First-principles data

Task: estimate the rVV10 result for a freestanding sheet of niobium selenide NbSe₅ (space group #63) (1-layer-thick film) (remark: doubtful).
Answer: work function 4.49 eV

Q: What does BEEF-vdW give for the (100) facet of rubidium copper trichloride (space group #140) (10.5 Å slab)?
A: The work function is 6.65 eV.

Task: estimate the DFT (PBEsol) result for the (001) facet of W-Ni compound WNi₈ (space group #139) (3.5 Å slab).
Answer: work function 5.07 eV

Q: What does DFT-LDA give for the point defect V_S⁰ (next to 2 Sn and 1 Ti) in a sheet of titanium tin tantalum sulfide TiSn₂TaS₈ (36 atoms per supercell)?
A: The work function is 6.00 eV.

Q: What does DFT-LDA give for the (101̄1) facet of trigonal barium disilicide (space group #164) (11.6 Å slab)?
A: The work function is 3.23 eV.

Q: What does r2SCAN meta-GGA give for the (100) surface of VPt7 (space group I4/mmm) (9.7 Å film)?
A: The work function is 5.41 eV.

Q: What does MS-PBEl give for the (0001) facet of Cu-In compound Cu₃In (space group #194) (4.3 Å slab)?
A: The work function is 4.37 eV.

Q: What does WC give for the (110) facet of Zr-Rh-Au compound ZrRhAu (space group #107) (12.1 Å slab)?
A: The work function is 4.18 eV.

Q: What does AM05 give for the (100) surface of SrMg2InSn (space group I4mm) (9.3 Å film) (remark: doubtful: the k-mesh, or the interpolation on it, may be too coarse)?
A: The work function is 2.87 eV.

Task: estimate the DFT (PBEsol) result for the (101) facet of Sr-Ag compound Sr₄Ag (space group #87) (11.2 Å slab).
Answer: work function 2.48 eV

Q: What does DFT (PBEsol) give for Ti substituting for Hf in a sheet of HfTaS2Se2 (1 in 6) (remark: doubtful)?
A: The work function is 4.98 eV.

Task: estimate the DFT (PBEsol) result for the (100) surface of Ni2CuAl (space group I4/mmm) (5.6 Å film).
Answer: work function 4.74 eV

Task: estimate the DFT (PBEsol) result for the (101) facet of niobium nickel phosphide Nb₄NiP (space group #124) (7.7 Å slab).
Answer: work function 4.16 eV

Task: estimate the HSEsol result for a freestanding sheet of niobium tin sulfide NbSn₃S₈ (space group #10) (2-layer-thick film).
Answer: work function 5.85 eV

Q: What does DFT (PBEsol) give for the (112̄0) facet of strontium cobalt germanide SrCoGe₂ (space group #166) (6.0 Å slab)?
A: The work function is 3.58 eV.

Q: What does r2SCAN meta-GGA give for the (112̄0) facet of vanadium manganese cobalt silicide V₂Mn₃CoSi₂ (space group #160) (9.9 Å slab) (remark: doubtful)?
A: The work function is 4.79 eV.